ordered BaMg<sub>2</sub>Zn<sub>0.5</sub>Cd<sub>0.5</sub>Ni (space group P4mm, no. 99) | HSEsol | computed energy gap: 0.0 eV
Li<sub>2</sub>BaNb<sub>2</sub>O<sub>7</sub> (space group I4/mmm, no. 139), fixed Li<sub>2</sub>SrNb<sub>2</sub>O<sub>7</sub> cell | HSE06 hybrid DFT | computed energy gap: 3.0 eV
PbFBr (space group Cmcm), started as P21/m | rVV10 | computed energy gap: 2.8 eV
Hf<sub>3</sub>Ta<sub>2</sub>N<sub>5</sub> (space group C2/m, no. 12), (001) in-plane biaxial strain of +2.4% | r2SCAN meta-GGA | computed energy gap: 0.0 eV
Be<sub>2</sub>CuGaTe<sub>4</sub> (space group I-42m, no. 121) | HSE06 hybrid DFT | computed energy gap: 1.6 eV
InGa4Sb5 (space group Cm) | DFT (PBEsol) | computed energy gap: 0.0 eV
Pb3ZnS2Te2 (space group P3m1) | PBE0 | computed energy gap: 2.1 eV
CrPb<sub>2</sub> (space group P6<sub>2</sub>22, no. 180) | HSE06 hybrid DFT | computed energy gap: 0.0 eV
In<sub>3</sub>Al<sub>2</sub>N<sub>2</sub>P<sub>3</sub> (space group R3m, no. 160) | DFT-LDA | computed energy gap: 0.0 eV
Co5Al7 (space group Amm2), +3% shear strain between [100] and [010] | HSE06 hybrid DFT | computed energy gap: 0.0 eV
TlFe7N2 (space group P4/mmm) | HSE06 hybrid DFT | computed energy gap: 0.0 eV
GaSe (space group Pnnm, no. 58) | MN12-SX | computed energy gap: 1.9 eV [expt.: GaSe (phase not stated): band gap 2.0 eV]